DFT results

Within HISS, C substituting for O, with H added, near the a-Al₂O₃/a-InGaZnO₄ interface (0.1 Å into the amorphous InGaZnO4 from interface 2) (remark: one site in one model; the passivant doesn't stay bonded at the defect; its depth differs with its charge; not checked against measurements) is found to have a binding energy (positive if bound) relative to a free H atom (charge +1 before and after) of 3.59 eV.